When the band of the rock of CH3 bonded to N (the higher in wavenumber of 2 such; one mode per cell) at the reacting site after the step SiMe3(NMe2) → SiMe3* + NMe2* on bare InAs(110) (1.6 nm² cell) is calculated with PBEsol (remark: not checked against measurements; the product may have lower forms; rough, from few k-points), the IIR per cell (in-plane, x + y) is 78 km/mol.
When a Ge dangling bond (backed by two Si and one Ge) near the interface of SiO2 on relaxed Si0.75Ge0.25(001) (1.4 Å into the Si0.75Ge0.25 from interface 1, total charge 0, reaction: Ge• + H2O → Ge-OH + H) is calculated with HSE06 + transition-state theory with a kT/h prefactor (remark: one path at one site in one model; the bonds that change differ from those named; the released atom ends up bonded, not free; more than one step, with one saddle converged; the products have a lower arrangement; not checked against measurements), the log10 of the reverse-reaction rate per second with zero-point vibrational energy correction, 125 °C is 2.3 and the log10 of the reverse-reaction rate per second with zero-point vibrational energy correction, 400 °C is 6.9.
When an In atom (bonded to 6 O; 2.63 Å from the defect) at interstitial H (charge +1; as a hydroxyl; nearest metals Zn at 2.5 Å, Ga at 2.6 Å, In at 2.6 Å, Ga at 2.8 Å and Ga at 2.8 Å) in a-In–Ga–Zn–O with cation ratio In:Ga:Zn = 1:4:1 is calculated with HSE06 on r²SCAN geometries (remark: such values missed their lab check, which had only other elements; a learned potential made the glass; includes a lasting rearrangement of the glass), the ¹¹⁵In NMR quadrupolar coupling parameter C_Q is 379 MHz.
We ran PBEsol on HSE06 geometries on an As-on-Ge substitution complexed with a Si-on-Ge substitution in rutile germanium(IV) oxide (charge 0, spin 1/2, about C2v symmetry, nucleus: Si with 6 O at 1.78 to 1.86 Å, part of the defect, 2.86 Å from the atom with the most spin) (remark: this charge is never the stable one; the isotropic part lacks core polarization) and found that its ²⁹Si isotropic hyperfine coupling constant is -29.2 MHz and its ²⁹Si dipolar hyperfine coupling T (A∥ = a_iso + 2T) is 0.28 MHz.
We ran HSE06 on a Ca-on-Hf substitution complexed with a Si-on-Hf substitution in baddeleyite-type hafnium(IV) oxide (charge -1, spin 1/2, about C1 symmetry, nucleus: Si with 5 O at 1.67 to 1.84 Å, part of the defect, 1.73 Å from the atom with the most spin) (remark: this charge is never the stable one; the isotropic part lacks core polarization) and found that its ²⁹Si principal hyperfine coupling constant (smallest in magnitude) is 19.1 MHz, its ²⁹Si A-tensor principal component of second-largest magnitude is 20.2 MHz and its silicon-29 hyperfine interaction along the principal axis of strongest coupling is 20.8 MHz.
We ran PBEsol ΔSCF on r²SCAN+rVV10 geometries on a surface Ti atom (bonded to H and 8 Si; level with the adsorbate-free surface's top heavy atom) beside intact adsorbed SiH(NMe2)3 on bare C54-TiSi2(001) (coverage 0.64 per nm²) (remark: its lab check passed, but had no case like this; the thin slab distorts; the surface is metastable, as it has a lower form; its calibration, in a metal, may not carry over) and found that its Ti 2p3/2 binding energy (referenced to the Fermi level, calibrated to one measured line) is 453.79 eV.
We ran optB86b-vdW on r²SCAN geometries on vacancy-mediated migration of Li in RuTi in Pm3̄m, #221 (on Ti's site, paired with a vacancy of Ti) (remark: the same calculation in r2SCAN missed its lab check; may not be converged with the cell's size; an upper bound) and found that its Q at fixed vacancy concentration is 3.13 eV.
We ran HSE06-D3(BJ)//r²SCAN+rVV10 on the etch step (*O)SiF3 + HCl(g) + NH3(g) → *OH + NH3(g) + SiClF3(g) (HCl breaking the last Si-O back bond, with NH3 as the proton's relay; once the site has reacted with 2 HF) on a-SiO₂ surface with OH coverage of 4.1 nm⁻² (at the Si that starts bonded to F at 1.56, F at 1.57, F at 1.57 and O at 1.60 Å, whose 1.60 Å bond breaks, 1.45 nm² cell) (remark: not checked against measurements; one patch of a glass that a learned potential made; one site of one small amorphous model; the surface is metastable, as it has a lower form) and found that its relative energy of the separated products (separated reactants = 0) is 0.33 eV.
When a Zn-on-Al substitution in wurtzite aluminium nitride (charge +1, spin 1, about Cs symmetry, nucleus: Al with 4 N at 1.87 to 1.93 Å, 1.93 Å from the atom with the most spin) is calculated with PBEsol on HSE06 geometries (remark: the isotropic part lacks core polarization), the ²⁷Al isotropic hyperfine coupling constant is -6.86 MHz and the ²⁷Al anisotropic hyperfine constant b (A∥ = a + 2b) is 0.66 MHz.
We ran RPBE on B diffusion along the coincidence interface of Rh(111) with TiN(001) (matched at 16:11 surface cells, rotated by 4.3°, TiN strained by 2.4% and -0.8%) (remark: the same calculation in r2SCAN missed its lab check; an idealized interface) and found that its solute segregation energy from the preferred site in bulk rhodium (negative for binding) is -1.03 eV.
When the gas-phase ligand exchange RuHCl3 + BH3 → RuH2Cl2 + BH2Cl is calculated with PW6B95-D3(BJ)//ωB97X-D3(BJ) (remark: not checked against measurements; a ground state's spin is unsure), the enthalpy of reaction at 298 K is -91.2 kJ mol⁻¹.
We ran rev-vdW-DF2 on an ordered monolayer of the thiol C11H22S (R-SH → RS* + ½ H2, R = undec-10-enyl) on clean Cu(100) (4.51 molecules per nm², 2 per cell) (remark: not checked against measurements; without the metal adatoms that real thiolates bind) and found that its energy change per molecule on reaction of the gas with the uncoated surface (negative if energy is released) is -2.26 eV and its grafting energy per unit area from the vapour onto the ungrafted surface (negative = favourable) is -10.2 eV/nm².
We ran r²SCAN+rVV10 on Cd-doped layered hexagonal ZnS (4.17% of cation sites, layers held flat) (stress-free, one quasi-random Zn46Cd2S48 cell) and found that its V/N_cation is 39.37 Å^3 and its axial ratio c/a is 1.469.
We ran ωB97M-V//r²SCAN+rVV10 on the reaction CH3* + H* → CH4(g) (recombinative desorption) at two bonded surface atoms (Ga-CH3 and As-H) on otherwise clean GaAs(110), strained by −1.5% in its plane (1.31 nm² cell) (remark: r2SCAN+rVV10 missed its lab check on barriers; a higher saddle may lie on the way) and found that its activation energy is 1.78 eV and its activation energy of the reverse reaction starting from the adsorbed products is 2.12 eV.
We ran LDA on defective SrZrO₃ in the perovskite structure with 1 O vacancy and 2 Sr-site Na per 8 f.u. (lowest arrangement found, stress-free, space group Pm, pseudocubic axes a ≤ b ≤ c) (remark: not checked against measurements; includes local shifts around the defects) and found that its mean polar off-centring of zirconium along the a axis is 0.029 Å, its average Zr polar off-centering along b is 0.017 Å and its mean Zr polar displacement along the c axis is 0.000 Å.
We ran HSE06 on interstitial O near the interface of amorphous SiO2 on amorphous InGaZnO4 (1.8 Å into the amorphous SiO2 from interface 1, bonded to 2 Si at charge +2, bonded to 2 Si at charge -2) (remark: one site in one model; this method missed its lab check) and found that its isotropic O-17 hyperfine coupling constant of the atom with the largest spin density, charge state -1 is -53.4 MHz.
When an O atom (bonded to 3 Ga at 1.83 to 1.88 Å) in amorphous Ga-Zn oxide (Ga:Zn = 5:1) (defect-free, quenched sample 4) is calculated with r²SCAN with semicore states (remark: such values missed their lab check; a learned potential made the glass), the ¹⁷O quadrupole coupling constant (C_Q) is 5.43 MHz.
When an unsupported (111) thin film of fluorite-structured CeO₂ (Fm-3m) with 5 cation layers (with 2 × (O added as a peroxide) on each face per 51 Å² cell) is calculated with r²SCAN+rVV10 (remark: not checked against measurements), the d̄ of peroxide O bound to 3 cations at the film surface is 2.43 Å and the average net Bader charge of peroxide oxygen bonded to 3 cations at the surface is -0.70 e.
We ran rev-vdW-DF2 on solid Os(C10H22N2)O2 (C10H22N2 has SMILES CC(C)(C)[N-]CC[N-]C(C)(C)C) (molecular crystal, space group Pbcn, 4 formula units per primitive cell) and found that its d_avg(Os–O) is 1.754 Å, its d_avg(Os–N) is 1.899 Å, its closest approach of hydrogen atoms in different molecules is 2.04 Å, its min. intermol. O-H dist. is 2.52 Å, its min. intermol. N-H dist. is 2.80 Å and its min. intermol. Os-C dist. is 4.22 Å.
When the reaction HCHO* → HCO* + H* on Ru(0001) precovered with 5.9 C2H5 per nm² (1.02 nm² cell) is calculated with harmonic transition-state theory on RPBE//rev-vdW-DF2 (remark: any barrier to entering the layer is left out), the log10 of the unblocked reaction probability per gas-surface encounter at 300 °C (no blocking by the layer) is -7.5.
We ran rev-vdW-DF2 on SiI₃CH₃(ads) → CH₃(ads) + SiI₃(ads) on Mo/Si-terminated t-MoSi₂(110) (remark: not checked against measurements) and found that its reaction energy E_rxn, non-interacting separate adsorbates is 0.31 eV.
We ran HSE06 on a Cl-on-C substitution complexed with a vanadium-on-Si substitution in 4H-carborundum in P6₃mc, #186 (4H polytype, charge +3, spin 1/2, on the quasi-cubic site of C and the quasi-cubic site of Si, about Cs symmetry, nucleus: C with 4 Si at 1.94 to 2.01 Å and 1 V at 2.22 Å, 2.22 Å from the atom with the most spin) and found that its isotropic ¹³C hyperfine coupling constant is -4.92 MHz, its dipolar ¹³C hyperfine coupling constant T (A∥ = a_iso + 2T) is 2.48 MHz, its Voronoi spin population of the atom is 0.017 electrons, its s-projected spin magnetization within the atom's PAW sphere is -0.001 electrons and its p-orbital spin population in the atom's PAW sphere is 0.006 electrons.
When Cu diffusion along the coincidence interface of Ir(111) with O-terminated α-quartz SiO2(0001) (matched at 13:4 surface cells, rotated by 13.9°, SiO2 strained by -0.4% and -0.4%) is calculated with RPBE (remark: the same calculation in r2SCAN missed its lab check; an idealized interface), the solute segregation energy from the preferred site in bulk iridium (negative for binding) is -1.09 eV.
We ran r²SCAN-D4//ωB97X-D3(BJ) on the gas-phase reaction CoCp(CO) + Si(OH)3(Si(OH)3) → Co(Si(OH)3)2Cp(CO) (second reactant: a molecular model of an oxygen vacancy, which is an Si-Si bond; surface modeled: silica) (remark: not checked against measurements) and found that its enthalpy of reaction at 298 K is -216.0 kJ mol⁻¹.